Within r2SCAN+rVV10, epitaxial Pb strained to the in-plane lattice of Mo(100) (1 atomic layer) (remark: the slab's magnetism may be an artefact) is found to have a work function of 4.60 eV, a shortest distance from the first layer to substrate Mo of 3.12 Å, a Bader charge per atom of the first layer of -0.06 e and a magnitude of the top layer's Hirshfeld spin moment per atom of 0.01 μB.